compound  symmetry  case  theory  remark  top zone-centre optical mode [cm^-1]
TaZr₂Mn  #71  keeping the TaNb₂Mn lattice  PBEsol  without LO-TO splitting  287